DFT results

With r2SCAN+rVV10, we obtain for AlCl3 on GaN(0001) with 0.75 Cl per top Ga atom (adsorbed as the whole molecule, 0.95 per square nanometre) (remark: the slab has an unscreened polarization field) a closest bonding distance of adsorbate Al to surface Cl of 2.54 Å and a largest Al-Cl bond length change, adsorbed minus free molecule of 0.028 Å.